compound	space group	system	method	result
Ca2Pt4Ga3Al	P-4m2	(101) surface, ending in 2 Ca over PtAl and, on the other side, ending in PtGa over PtGa and PtGa	r²SCAN	mean surface energy 1.24 J/m²; mean tensile surface stress averaged over directions 0.6 N/m
AuBe5-type ZrNi5	F-43m	(100) surface, ending in 2 Ni over Zr and, on the other side, ending in Ni over 2 Ni	r²SCAN	mean surface energy 2.43 J/m²; mean tensile surface stress averaged over directions 1.7 N/m
(01-120)-oriented CdIn4P4S surface	R3m	CdIn4P4S termination above CdIn4P4S	r2SCAN+rVV10	mean surface energy 0.80 J/m²; mean tensile surface stress averaged over directions 0.4 N/m
(101)-oriented CaMnFeP2 surface	I-4m2	Mn termination above P and, on the other side, Ca termination above Fe	r²SCAN	mean surface energy 1.20 J/m²; mean tensile surface stress averaged over directions -0.5 N/m
(111)-oriented L21 Pd2HfSn surface	-	Sn termination above Pd and, on the other side, Pd termination above Hf	r²SCAN	mean surface energy 1.47 J/m²; mean tensile surface stress averaged over directions 1.6 N/m
(001)-oriented Ca2GaMoO6 surface	P2_1/c	2 O termination above GaMo and, on the other side, Ca2O2 termination above 2 O	r2SCAN+U	mean surface energy 1.28 J/m²; filled surface states above valence top 0.23 eV; mean tensile surface stress averaged over directions 0.9 N/m
(0001)-oriented trigonal V6C5 surface	-	a half-occupied layer of C termination above 3 V	r²SCAN	mean surface energy 3.38 J/m²; mean tensile surface stress averaged over directions 1.4 N/m
Sc7Ga3N2	Cmmm	(110) surface, ending in Sc over ScN, Sc and ScN and, on the other side, ending in Ga over Sc	r²SCAN	mean surface energy 1.60 J/m²; mean tensile surface stress averaged over directions 1.4 N/m
(100)-oriented Y2IrPtSi4 surface	Amm2	YIrSi2 termination above YPtSi2 and, on the other side, YPtSi2 termination above YIrSi2	r²SCAN	mean surface energy 1.35 J/m²; mean tensile surface stress averaged over directions 1.9 N/m
YScN2	P4/mmm	(001) surface, ending in YN over ScN and, on the other side, ending in ScN over YN	r²SCAN	mean surface energy 1.19 J/m²; mean tensile surface stress averaged over directions 2.7 N/m
(001)-oriented La2PdGa10 surface	I4/mmm	Ga termination above 2 Ga and Ga and, on the other side, La termination above Ga	r²SCAN	mean surface energy 1.05 J/m²; mean tensile surface stress averaged over directions 0.4 N/m
titanium monosulphide (TiS)	P-6m2	(10-10) facet, Ti termination above S and, on the other side, S termination above Ti	r²SCAN	mean surface energy 1.78 J/m²; mean tensile surface stress averaged over directions 1.3 N/m
Nb2W3Mo2	R-3m	(0001) surface, ending in W over W and, on the other side, ending in Nb over Mo	r²SCAN	mean surface energy 3.35 J/m²; mean tensile surface stress averaged over directions 2.5 N/m
(10-10)-oriented WRu3 surface	P-6m2	WRu termination above 2 Ru and, on the other side, 2 Ru termination above WRu	r²SCAN	mean surface energy 2.87 J/m²; mean tensile surface stress averaged over directions 4.2 N/m
Er5Au2Sb	I4/mcm	(110) surface, ending in half a plane of Er over Er2Sb2 and, on the other side, ending in half a plane of Er over Au	r²SCAN	mean surface energy 1.26 J/m²; mean tensile surface stress averaged over directions 0.9 N/m
CuRhSnS4	Imma	(011) surface, ending in Sn over Cu and, on the other side, ending in Cu over 4 S	r²SCAN	mean surface energy 0.57 J/m²; mean tensile surface stress averaged over directions 0.2 N/m
(110)-oriented Rb2SnTe5 surface	I4/mcm	a half-occupied layer of Rb termination above Te	r2SCAN+rVV10	mean surface energy 0.30 J/m²; mean tensile surface stress averaged over directions 0.1 N/m
(0001)-oriented Mo2AlC surface	R3m	Mo termination above C, Mo and Al and, on the other side, Al termination above Mo	r²SCAN	mean surface energy 2.44 J/m²; mean tensile surface stress averaged over directions 1.7 N/m
(11-20)-oriented ordered Sn0.125Ge0.875Te surface	R3m	Ge4Te4 termination above SnGe3Te4 and, on the other side, SnGe3Te4 termination above Ge4Te4	r2SCAN+rVV10	mean surface energy 0.48 J/m²; mean tensile surface stress averaged over directions 0.4 N/m
UCu2Si2	I4/mmm	(101) surface, ending in U over Cu and, on the other side, ending in Cu over Si	r²SCAN	mean surface energy 1.80 J/m²; mean tensile surface stress averaged over directions 0.4 N/m
La2RhAl3	P63/mmc	(10-11) surface, ending in half a plane of La over Al and, on the other side, ending in half a plane of La over La and 2 Al	r²SCAN	mean surface energy 1.18 J/m²; mean tensile surface stress averaged over directions 1.5 N/m
La3Y2Mg3	Immm	(013) surface, ending in Y over Mg and, on the other side, ending in La over La and La	r²SCAN	mean surface energy 0.92 J/m²; mean tensile surface stress averaged over directions 0.9 N/m
(100)-oriented NiGaCr4Se8 surface	F-43m	a half-occupied layer of Ni termination above Cr2Se4	r²SCAN	mean surface energy 0.51 J/m²; mean tensile surface stress averaged over directions 0.6 N/m
(10-11)-oriented Ba4SrCa8 surface	R-3m	a half-occupied layer of Ca termination above Sr and, on the other side, a half-occupied layer of Ca termination above Ba, Ca, Ca, Ba, Ca, Ca, Ba, Ca and Ca	r²SCAN	mean surface energy 0.49 J/m²; mean tensile surface stress averaged over directions 0.1 N/m
Ba4PtCuZn2	P-6m2	(0001) surface, ending in Ba over CuZn and, on the other side, ending in Ba over PtZn	r2SCAN+rVV10	mean surface energy 0.27 J/m²; cleavage energy 34.1 meV/Å²; mean tensile surface stress averaged over directions 0.0 N/m
(100)-oriented Ag3SbTe4 surface	C2/m	Ag2Te2 termination above AgSbTe2 and, on the other side, AgSbTe2 termination above Ag2Te2	r2SCAN+rVV10	mean surface energy 0.46 J/m²; mean tensile surface stress averaged over directions 1.0 N/m
(100)-oriented Fe2Al3Si surface	Fd-3m	a half-occupied layer of Al termination above Al	r²SCAN	mean surface energy 1.78 J/m²; mean tensile surface stress averaged over directions 1.0 N/m
sodium lithium carbonate (NaLiCO3)	P1	(001) facet, Na termination above Na and O and, on the other side, Li termination above Li and O	r²SCAN	mean surface energy 0.58 J/m²; filled surface states above valence top 0.38 eV; mean tensile surface stress averaged over directions 0.6 N/m
(10-11)-oriented Sr2PtCuP2 surface	P-6m2	Sr termination above Pt and, on the other side, Cu termination above P	r²SCAN	mean surface energy 0.97 J/m²; mean tensile surface stress averaged over directions 0.3 N/m
(102)-oriented Cu2AlBS4 surface	I-4	S termination above Cu2AlBS2	r²SCAN	mean surface energy 0.59 J/m²; filled surface states above valence top 0.38 eV; empty surface states below conduction bottom 0.69 eV; mean tensile surface stress averaged over directions 0.2 N/m
(101)-oriented SrAu2Si2 surface	I4/mmm	Sr termination above Au and, on the other side, Au termination above Si	r²SCAN	mean surface energy 0.94 J/m²; mean tensile surface stress averaged over directions 1.7 N/m
(010)-oriented Ba3GaO surface	Pnma	BaGa termination above Ba and, on the other side, Ba termination above O	r2SCAN+rVV10	mean surface energy 0.63 J/m²; mean tensile surface stress averaged over directions 0.3 N/m